First-principles data

[G0W0@ωB97X-D3(BJ)//ωB97X-D3(BJ)] gaseous GeMe3(OtBu), name: (tert-butoxy)trimethylgermane: ionization energy of occupied level 1, counted from the highest, degenerate levels grouped = 9.5 eV, ionization energy of occupied level 2, counted from the highest, degenerate levels grouped = 10.0 eV, ionization energy of occupied level 3, counted from the highest, degenerate levels grouped = 10.9 eV, ionization energy of occupied level 4, counted from the highest, degenerate levels grouped = 12.4 eV, ionization energy of occupied level 5, counted from the highest, degenerate levels grouped = 12.7 eV, ionization energy of occupied level 6, counted from the highest, degenerate levels grouped = 13.0 eV